HSE06 predicts that the (010) surface of Sc4ZrN5 [Immm] (6.7 Å film) has a near-Fermi-level density of states (DOS, window half-width ≈ 0.2 eV) of 0.147 states/eV per atom.